Simulation summary

formula; symmetry; system; method; remark; top optical phonon [cm⁻¹]
CaS₂O₅; No. 15; -; MACE-MPA-0+D3(BJ) (machine-learned potential); without LO-TO splitting; 1037
La₂Pd₂AlInGa₄; No. 25; -; PBEsol; without LO-TO splitting; 303
C₂Cl₁₆Si₆; No. 2; -; PET-MAD-S 1.6+D3(BJ) (machine-learned potential); without LO-TO splitting; 860
Fe₄Co₂PdNi; No. 38; -; PET-OMat-S (machine-learned potential); without LO-TO splitting; 292
rorisite (CaFCl); -; -1.2% isotropic strain within the (001) plane; PBEsol; without LO-TO splitting; 346
V₃MoN₂; No. 156; -; PET-MAD-S 1.6 (machine-learned potential); without LO-TO splitting; 615
FeNi₅As; No. 123; -; PBEsol; without LO-TO splitting; 304
GeSb₂Se₄; No. 119; -; PBEsol; without LO-TO splitting; 139
Sr₆Ga₂O; No. 225; -; HSE06; without LO-TO splitting; 266
Al4B3Sb7; Imm2; -; PBEsol; without LO-TO splitting; 541
Y₆Al₂O; No. 225; -; r2SCAN; without LO-TO splitting; 362
CrPt₄AuP; No. 123; -; PET-OMat-S (machine-learned potential); without LO-TO splitting; 331
CaTcF₆; No. 149; -; PET-MAD-S 1.6 (machine-learned potential); without LO-TO splitting; 607
Ga₃Al₂N₄As; No. 8; -; SevenNet-0 (machine-learned potential); without LO-TO splitting; 561
Pd2P; Cmc21; -; PBEsol; without LO-TO splitting; 394
Ba₂SrScTi₂O₉; No. 164; -; LDA; without LO-TO splitting; 744